* missing O atom with 2 H atoms added, near the boundary of monoclinic HfO2(001) on amorphous SiO2, 0.2 Å into the monoclinic HfO2 from interface 1: TASK (remark: one site in one model; one charge is only metastable; the passivant doesn't stay bonded at the defect; a nearby site is lower; a lower state of another sort isn't counted; includes a wider rearrangement of the stack; the same calculation in HSE06 missed its lab check) transition level above valence band of monoclinic HfO2 (+3/+2) -0.48 eV